Simulation summary

Crystal & Case & Functional & Remark & Dissociation energy at 0 K [eV] \\
\hline
Br⁻ + SiHClBr dissociation channel of isolated SiHClBr₂⁻ & - & ωB97M-V//ωB97X-D3(BJ) & not checked against measurements & 1.51 \\
reaction TiCl(NH₂)₂⁺(g) → Ti(NH₂)₂⁺(g) + Cl(g) & - & ωB97M-V//ωB97X-D3(BJ) & not checked against measurements & 3.99 \\
the gas-phase dissociation SbH2(SMe)⁻ → SbH(SMe) + H⁻ & - & ωB97M-V//ωB97X-D3(BJ) & not checked against measurements & 2.18 \\
the gas-phase dissociation MnH2⁺ (rearranged) → MnH + H⁺ & - & ωB97M-V//ωB97X-D3(BJ) & not checked against measurements; unsure, as CCSD(T) disagrees; a ground state's spin is unsure & 8.28 \\
gas-phase dissociation ZrMeCl2⁺ → ZrMeCl⁺ + Cl & - & ωB97M-V//ωB97X-D3(BJ) & not checked against measurements & 4.71 \\
reaction InH(NH₂)₂⁺(g) → In(NH₂)₂⁺(g) + H(g) & - & ωB97M-V//ωB97X-D3(BJ) & not checked against measurements & 1.28 \\
reaction NbOBr⁺(g) → NbBr⁺(g) + O(g) & - & ωB97M-V//ωB97X-D3(BJ) & not checked against measurements & 6.70 \\
the gas-phase dissociation SnI3⁻ → SnI2 + I⁻ & - & ωB97M-V//ωB97X-D3(BJ) & not checked against measurements & 1.95 \\
reaction SO₂F₂⁺(g) → SO₂F⁺(g) + F(g) & - & ωB97M-V//ωB97X-D3(BJ) & not checked against measurements & 2.28 \\
gas-phase dissociation AlMe2(OAc)⁺ → AlMe2 + OAc⁺ (rearranged) & - & ωB97M-V//ωB97X-D3(BJ) & not checked against measurements & 4.91 \\
gas-phase dissociation GaF3(py)⁺ (in loosely held pieces) → GaF2(py) + F⁺ & py: pyridine & ωB97M-V//ωB97X-D3(BJ) & not checked against measurements & 12.51 \\
gas-phase dissociation Ti(NMe2)2⁺ → Ti(NMe2) + NMe2⁺ & - & ωB97M-V//ωB97X-D3(BJ) & not checked against measurements; a ground state's spin is unsure; the ion is taken intact, though it has a lower isomer & 6.58 \\
gas-phase dissociation SiCpCl3⁺ → SiCpCl2⁺ + Cl & - & ωB97M-V//ωB97X-D3(BJ) & not checked against measurements & 2.80 \\
SiF₂I⁺ → I⁺ + SiF₂ in the gas phase & - & ωB97M-V//ωB97X-D3(BJ) & not checked against measurements & 3.19 \\
gas-phase dissociation Mo(CO)(CNMe)⁺ → Mo(CNMe)⁺ + CO & CNMe: methyl isocyanide & ωB97M-V//ωB97X-D3(BJ) & not checked against measurements & 1.08 \\
Br⁻ + SiFBr dissociation channel of isolated SiFBr₂⁻ & - & ωB97M-V//ωB97X-D3(BJ) & not checked against measurements & 1.72 \\
dissociation of RuCl(CO)⁺ into RuCl⁺ and CO in the gas phase & - & ωB97M-V//ωB97X-D3(BJ) & not checked against measurements & 1.39 \\
gas-phase dissociation Ru(allyl)I(CO)2⁺ → Ru(allyl)I(CO) + CO⁺ & - & ωB97M-V//ωB97X-D3(BJ) & not checked against measurements & 7.61 \\
the gas-phase dissociation PtBr2(CO)2⁻ → PtBr2(CO)⁻ + CO & - & ωB97M-V//ωB97X-D3(BJ) & not checked against measurements & 0.46 \\
Cl atom loss from gas-phase CoOCl⁻ to give CoO⁻ & - & ωB97M-V//ωB97X-D3(BJ) & not checked against measurements; a ground state's spin is unsure & 5.38 \\
gas-phase dissociation Ta(NtBu)H3⁻ → TaH3⁻ + NtBu & - & ωB97M-V//ωB97X-D3(BJ) & not checked against measurements & 6.48 \\
gas-phase dissociation SiMeBr3⁻ → SiBr3⁻ + CH3 & - & ωB97M-V//ωB97X-D3(BJ) & not checked against measurements & 1.43 \\
the gas-phase dissociation HfCl3(dmp)⁻ → HfCl2(dmp)⁻ + Cl & dmp: 3-dimethylaminopropyl & ωB97M-V//ωB97X-D3(BJ) & not checked against measurements & 5.23 \\
loss of neutral OH from RhCl(OH)⁻ to form RhCl⁻ in the gas phase & - & ωB97M-V//ωB97X-D3(BJ) & not checked against measurements; spin-contaminated & 4.02 \\
reaction TaCl₂⁺(g) → TaCl⁺(g) + Cl(g) & - & ωB97M-V//ωB97X-D3(BJ) & not checked against measurements & 4.81 \\
the gas-phase dissociation ZrH(NHMe)3⁺ → ZrH(NHMe)2 + NHMe⁺ (rearranged) & - & ωB97M-V//ωB97X-D3(BJ) & not checked against measurements & 2.29 \\
gas-phase dissociation SnMe3(OPh)⁻ → SnMe2(OPh) + CH3⁻ & - & ωB97M-V//ωB97X-D3(BJ) & not checked against measurements & 3.02 \\
gas-phase dissociation TeCl(NMe2)⁻ → Te(NMe2) + Cl⁻ & - & ωB97M-V//ωB97X-D3(BJ) & not checked against measurements & 0.67 \\
Br atom loss from gas-phase B₂Br₄⁻ to give BBr₂BBr⁻ & parent molecule: diboron tetrabromide & ωB97M-V//ωB97X-D3(BJ) & not checked against measurements; a ground state's spin is unsure & 4.17 \\
gas-phase dissociation Ta(NtBu)F⁺ → Ta(NtBu)⁺ + F & - & ωB97M-V//ωB97X-D3(BJ) & not checked against measurements; a ground state's spin is unsure; spin-contaminated & 5.84 \\
HCS⁺ → S⁺ + CH in the gas phase & - & ωB97M-V//ωB97X-D3(BJ) & not checked against measurements & 8.84 \\
the gas-phase dissociation AsH2(NCO)⁺ → AsH2⁺ + NCO & - & ωB97M-V//ωB97X-D3(BJ) & not checked against measurements & 2.86 \\